Calculated properties

formula; symmetry; functional; result
MnRhAs; Pnma; DFT (r2SCAN); net magnetization 1.3 μB per atom
Li2ZrP2; P-3m1; DFT (r2SCAN); "Zr 4d PDOS per atom integrated over occupied states 2.8; P 3p PDOS per atom integrated over occupied states 4.3; occupied P 3p band centre relative to EF -2.71 eV"
BaAl2; P6/mmm; DFT (r2SCAN); formation energy -0.3 eV atom⁻¹
NbRh6Sn; P4/mmm; DFT (r2SCAN); "Im ε_inter at ħω = 0.5 eV 60; Im ε_inter at ħω = 0.75 eV 49; Im ε_inter at ħω = 1 eV 55; Im ε_inter at ħω = 1.25 eV 50; Im ε_inter at ħω = 1.5 eV 46; Im ε_inter at ħω = 2 eV 39"
3BS (Pb4O2(SO4)(OH)2); -; r²SCAN+rVV10; "elastic constant C11 45.1 GPa; elastic constant C12 32.0 GPa; elastic constant C13 15.5 GPa; elastic constant C22 62.2 GPa; elastic constant C23 22.6 GPa; elastic constant C33 77.8 GPa"
Tl2AgVCl6; C2/m; r²SCAN+U+rVV10; net magnetization 0.0 μB per atom
V3Ru2Pt3; Immm; DFT (r2SCAN); "V 3d PDOS per atom integrated over occupied states 3.8; occupied V 3d band centre relative to EF -2.03 eV; Ru 4d PDOS per atom integrated over occupied states 7.3; occupied Ru 4d band centre relative to EF -2.84 eV; Pt 5d PDOS per atom integrated over occupied states 8.9; occupied Pt 5d band centre relative to EF -4.16 eV"
Rb2PmUTe4; P2/m; r²SCAN+rVV10; average volume per atom 39 Å3/atom
Ca5Ga2As; I4/mcm; DFT (r2SCAN); "bare plasma frequency ωpl 1.38 eV; root-mean-square Fermi velocity 2.01 ×10⁵ m/s; figure of merit ρ0λ 56.8 ×10⁻¹⁶ Ω m²; smallest principal plasma frequency 1.17 eV; max. plasma freq. 1.74 eV; resistivity × MFP along the best axis 41.1 ×10⁻¹⁶ Ω m²"
BaSmCuS3; Cmcm; DFT (r2SCAN); "mean atoms-in-molecules (AIM) basin volume for Ba 26.3 Å^3; mean atoms-in-molecules (AIM) basin volume for Sm 17.2 Å^3; mean atoms-in-molecules (AIM) basin volume for Cu 13.7 Å^3; mean atoms-in-molecules (AIM) basin volume for S 28.8 Å^3"
BaCaPd2Al4; Amm2; DFT (r2SCAN); "free-carrier plasma energy without interband screening 3.92 eV; lowest of the three principal unscreened plasma energies 3.41 eV; energy of the lowest plasmon mode 11.73 eV; plasmonic quality factor −ε1/ε2 at 633 nm 0.37; solar absorptance of an opaque sample 41 %; luminous transmittance T_lum for a 10 nm thin film 40 %"
Au3Ga; Imm2; DFT (r2SCAN); "Bader partial charge averaged over Au sites -0.25 e; Bader partial charge averaged over Ga sites 0.76 e"
ZnNiO(AsO4); Pnma; r²SCAN+U; "electric field gradient Vzz at Zn -10.1 ×10²¹ V/m²; quadrupole asymmetry parameter for zinc 0.32; Zn NQCC (absolute value) 29.8 MHz; highest Zn NQR frequency 8.77 MHz; electric field gradient Vzz at Ni 2.60 ×10²¹ V/m²; quadrupole asymmetry parameter for nickel 0.53"
CrI2·2H2O; C2/m; hybrid DFT (HSE06); magnitude of the largest Cr magnetic moment within atomic spheres 3.13 μ_B
AgGaSn2; P4/mmm; DFT (r2SCAN); "elastic constant C11 74.5 GPa; elastic constant C12 58.0 GPa; elastic constant C13 49.2 GPa; elastic constant C33 66.2 GPa; elastic constant C44 11.3 GPa; elastic constant C66 5.0 GPa"
IrB3; P-6m2; DFT (r2SCAN); "Re εr at 633 nm wavelength -3.5; imaginary part of the relative permittivity at 633 nm 5.5"
Ag7Zn2Ga3; P2/m; DFT (r2SCAN); "Im ε_inter at ħω = 3 eV 7.2; Im ε_inter at ħω = 5 eV 3.5"
HfNi12Zn2Ga; P4/mmm; DFT (r2SCAN); average volume per atom 11 Å3/atom
CaAuIn5; P4/mmm; DFT (r2SCAN); "free-carrier plasma energy without interband screening 6.11 eV; lowest of the three principal unscreened plasma energies 5.57 eV; energy of the lowest plasmon mode 11.44 eV; plasmonic quality factor −ε1/ε2 at 633 nm 0.79; solar absorptance of an opaque sample 26 %; luminous transmittance T_lum for a 10 nm thin film 20 %"
C9H7AgBF4N7; P21/m; r²SCAN+rVV10; elastic constant C46 -1.4 GPa
ZnHfCl6; P-31c; r²SCAN+rVV10; "electric field gradient Vzz at Zn -0.058 ×10²¹ V/m²; quadrupole asymmetry parameter for zinc 0.00; Zn NQCC (absolute value) 0.171 MHz; highest Zn NQR frequency 0.051 MHz; electric field gradient Vzz at Hf 1.32 ×10²¹ V/m²; quadrupole asymmetry parameter for hafnium 0.00"
Y3O3S; R-3; r²SCAN shifted to the HSE06 gap; "RI at 589 nm (polarization ⊥ c) 3.08; refractive index along the c axis at 589 nm 3.10"
Ti2TaNb; Cmcm; DFT (r2SCAN); "free-carrier plasma energy without interband screening 5.83 eV; lowest of the three principal unscreened plasma energies 5.43 eV; energy of the lowest plasmon mode 9.76 eV; plasmonic quality factor −ε1/ε2 at 633 nm 0.26; solar absorptance of an opaque sample 36 %; luminous transmittance T_lum for a 10 nm thin film 30 %"
NbMnPt2; P4/mmm; DFT (r2SCAN); "400–700 nm absorption cross section per volume of a sphere in water in the small-particle limit 8.4 μm²/μm³; 700–1350 nm absorption cross section per volume of a sphere in water in the small-particle limit 2.7 μm²/μm³"
IrPdPt6; P4/mmm; DFT (r2SCAN); "mean atoms-in-molecules (AIM) basin volume for Ir 14.8 Å^3; mean atoms-in-molecules (AIM) basin volume for Pd 13.7 Å^3; mean atoms-in-molecules (AIM) basin volume for Pt 15.4 Å^3"
BaAg6O4; Pnna; hybrid DFT (HSE06); computed electronic band gap 2.1 eV
Y2NiFeO6; P21/c; r²SCAN+U; "Y 4d PDOS per atom integrated over occupied states 1.2; occupied Y 4d band centre relative to EF -3.77 eV; Ni 3d PDOS per atom integrated over occupied states 8.1; occupied Ni 3d band centre relative to EF -3.67 eV; Fe 3d PDOS per atom integrated over occupied states 5.6; occupied Fe 3d band centre relative to EF -6.40 eV"
Y2AuIn8; P4/mmm; DFT (r2SCAN); "spectral width of the hyperbolic regime 0.00 eV; mean interband ε″ (800–2500 nm) 52"
Mg10Zn3In3; P-62m; DFT (r2SCAN); "electric field gradient Vzz at Zn 2.27 ×10²¹ V/m²; quadrupole asymmetry parameter for zinc 0.35; Zn NQCC (absolute value) 6.68 MHz; highest Zn NQR frequency 1.96 MHz; electric field gradient Vzz at In 8.27 ×10²¹ V/m²; quadrupole asymmetry parameter for indium 0.65"
C34H30N2NiO12; P-1; r²SCAN+rVV10; "E above hull 165 meV/atom; cohesive energy per atom 5.18 eV atom⁻¹; mass per unit volume 1.58 g cm⁻³"
KYO2; R-3m; r²SCAN shifted to the HSE06 gap; "RI at 589 nm (polarization ⊥ c) 1.85; refractive index along the c axis at 589 nm 1.78"
KVH2Cl8; P-1; hybrid DFT (HSE06); computed electronic band gap 1.9 eV